When tetragonal Fe10ZnAl5 [I422, no. 97] is calculated with DFT (r2SCAN), the volume per atom is 12.7 Å³ per atom.